DFT results

[a photodiode's simulation (drift-diffusion, with HSE06's gap and carriers and r²SCAN+rVV10's spectrum)] AgYSrS3 (Cmcm), wavelength: 980, thickness: 1000, diameter: 20, bias: 1, gap: HSE06, bands: hse06: quantum efficiency η at λ = 980 nm = 0.00 %, efficiency-bandwidth product = 0.00 GHz